Within LDA, the (100) surface of S₂Sb₅Se₅ (space group C2/m) (19.7 Å thick film) (remark: doubtful: it includes the strain energy of another functional's geometry) is found to have a surface energy of 0.42 J/m2.